First-principles data

Formula; Method; Remark; Result
Fm-3m Cs2TeCl6(100) on I-4 Cu2ZnSnS4(001); r2SCAN+rVV10 with HSE06 band edges; -; "valence offset (film less substrate) -1.87 eV; conduction offset (film less substrate) -0.00907 eV"
Na2S(110) (Fm-3m)/CuInS2(110) (I-42d) junction; r2SCAN+rVV10 with HSE06 band edges; -; "valence offset (film less substrate) -1.12 eV; conduction offset (film less substrate) 1.28 eV"
BiF3(101) (Pnma)/Ge(111) (Fd-3m) junction; r2SCAN+rVV10 with HSE06 band edges; -; valence offset (film less substrate) -5.12 eV
InSe(0001) (R3m)/Zn3Mo2O9(001) (P2_1/m) junction; r2SCAN+rVV10 with HSE06 band edges; -; "valence offset (film less substrate) 1.32 eV; conduction offset (film less substrate) -1.96 eV"
P63/m Ba4Ta2O9(0001) on I-42d CuAlS2(101); r2SCAN+rVV10 with HSE06 band edges; -; "valence offset (film less substrate) -0.274 eV; conduction offset (film less substrate) 2.19 eV"
Cu2GeS3(010) (Cc)/InTaO4(110) (P2/c) junction; r2SCAN+rVV10 with HSE06 band edges; -; "valence offset (film less substrate) 3.01 eV; conduction offset (film less substrate) -1.12 eV"
CdZnTe2(112) (P-4m2) [zincblende (110)]/Tm2O2S(0001) (P-3m1) junction; r2SCAN+rVV10 with HSE06 band edges; 4f levels left out; "valence offset (film less substrate) 1.04 eV; conduction offset (film less substrate) -1.57 eV"
RbDyO2(10-14) (R-3m)/SrY2O4(101) (Pnma) junction, fit 2; r2SCAN+rVV10 with HSE06 band edges; 4f levels left out; "valence offset (film less substrate) 0.285 eV; conduction offset (film less substrate) 0.0209 eV"
Al2O3(100) (C2/m)/ZnTe(110) (F-43m) junction; r2SCAN+rVV10 with HSE06 band edges; -; "valence offset (film less substrate) -2.52 eV; conduction offset (film less substrate) 2.08 eV"
Fm-3m RbCl(100) on P212121 KAs(001); r2SCAN+rVV10 with HSE06 band edges; -; "valence offset (film less substrate) -4.69 eV; conduction offset (film less substrate) 0.254 eV"
Pa-3 PtAs2(100) on Pm-3m SrTiO3(100); r2SCAN+rVV10 with HSE06 band edges; -; valence offset (film less substrate) 2.65 eV
CuPN2(100) (I-42d)/KNdTe2(0001) (R-3m) junction; r2SCAN+rVV10 with HSE06 band edges; 4f levels left out; "valence offset (film less substrate) -1.21 eV; conduction offset (film less substrate) 0.491 eV"
AgAlTe2(110) (I-42d)/ZrSiO4(110) (I4_1/amd) junction; r2SCAN+rVV10 with HSE06 band edges; -; "valence offset (film less substrate) 4.04 eV; conduction offset (film less substrate) -0.484 eV"
P63/mmc WS2(0001) on Fm-3m Be2C(111), fit 2; r2SCAN+rVV10 with HSE06 band edges; -; "valence offset (film less substrate) -0.595 eV; conduction offset (film less substrate) -1.00 eV"
P-4m2 AlInAs2(100) [zincblende (110)] on P63/mmc BN(0001); r2SCAN+rVV10 with HSE06 band edges; -; "valence offset (film less substrate) 1.47 eV; conduction offset (film less substrate) -2.65 eV"
AgAlSe2(101) (I-42d)/GaSb(100) (F-43m) junction, fit 2; r2SCAN+rVV10 with HSE06 band edges; -; "valence offset (film less substrate) -1.31 eV; conduction offset (film less substrate) 0.384 eV"
Sr3Ti2O7(001) (I4/mmm)/TiO2(112) (I4_1/amd) junction; r2SCAN+rVV10 with HSE06 band edges; -; "valence offset (film less substrate) 2.87 eV; conduction offset (film less substrate) 2.73 eV"
ZnSe(110) (F-43m)/BaSrTi2O6(100) (I4mm) [perovskite (110)] junction; r2SCAN+rVV10 with HSE06 band edges; -; "valence offset (film less substrate) 2.72 eV; conduction offset (film less substrate) 1.76 eV"
ZnS(110) (F-43m)/CuGaSe2(110) (I-42d) junction; r2SCAN+rVV10 with HSE06 band edges; -; "valence offset (film less substrate) -1.26 eV; conduction offset (film less substrate) 0.784 eV"
SrTa2O6(100) (Pnma)/SiO2(10-10) (P3_221) junction; r2SCAN+rVV10 with HSE06 band edges; -; "valence offset (film less substrate) 0.809 eV; conduction offset (film less substrate) -2.25 eV"
Bi2O2Se(101) (I4/mmm)/RbYS2(11-20) (R-3m) junction; r2SCAN+rVV10 with HSE06 band edges; -; "valence offset (film less substrate) 0.272 eV; conduction offset (film less substrate) -2.00 eV"
R-3m KDyS2(10-14) on Fm-3m GeTe(100); r2SCAN+rVV10 with HSE06 band edges; 4f levels left out; "valence offset (film less substrate) -2.29 eV; conduction offset (film less substrate) 0.593 eV"
CuGaTe2(110) (I-42d)/MgF2(101) (P4_2/mnm) junction; r2SCAN+rVV10 with HSE06 band edges; -; "valence offset (film less substrate) 5.50 eV; conduction offset (film less substrate) -2.93 eV"
Rb2Se(111) (Fm-3m)/Al6Ge5(10-11) (R-3c) junction; r2SCAN+rVV10 with HSE06 band edges; -; "valence offset (film less substrate) -2.19 eV; conduction offset (film less substrate) -0.369 eV"